Calculated properties

Pu$_3$UCe$_2$N$_6$ (C2/m)
functional: DFT-r2SCAN
computed band gap: 0.00 eV

Ir$_2$RhCo (I4/mmm)
functional: DFT-r2SCAN
electrons per atom (filled shells, Co 3d): 7.6
band centre from the Fermi level (filled shells, Co 3d): -2.96 eV
electrons per atom (filled shells, Rh 4d): 8.2
band centre from the Fermi level (filled shells, Rh 4d): -3.33 eV
electrons per atom (filled shells, Ir 5d): 7.9
band centre from the Fermi level (filled shells, Ir 5d): -3.59 eV